Q: What does r2SCAN ΔSCF on r2SCAN+rVV10 geometries give for an N atom (in C6H16HfN2; bonded to 2 C and Hf) of reacted Hf(NEtMe)4 (split into C6H16HfN2 (on O and Si) and 2 × C3H8N (on Si)) on dried a-SiO2 with strained, exposed Si atoms and 1.4 free OH groups per nm² (θ = 0.69 nm⁻²) (remark: its lab check passed, but had no case like this; one small patch, and a learned potential made the glass; the surface is metastable, as it has a lower form; other products may be lower)?
A: The binding energy Eb of the nitrogen 1s level with respect to the vacuum level of the surface without adsorbates (calibrated to one measured line) is 403.23 eV.

Task: estimate the r2SCAN ΔSCF on r2SCAN+rVV10 geometries result for a surface N atom (bonded to H and Si, and to Si of the adsorbate; accepting an H bond from N, donating an H bond to N; 0.1 Å above the adsorbate-free surface's top heavy atom) beside the adsorbed product of the step N-H* + SiMe3(NMe2) → N-SiMe3* + HNMe2 on β-Si3N4(10-10) (4.5 NH2/nm², 4.5 NH/nm²) (θ = 0.76 nm⁻²) (remark: its lab check passed, but had no case like this; the product may have lower forms).
Answer: binding energy Eb of the nitrogen 1s level with respect to the vacuum level of the surface without adsorbates (calibrated to one measured line) 401.73 eV, nitrogen 1s core-electron binding energy shift (ΔCEBE) from the same level in the substrate 0.38 eV, initial-state contribution to the N 1s core-level shift relative to the substrate peak -0.04 eV and final-state relaxation term in BE(N 1s) − BE(substrate N 1s) 0.42 eV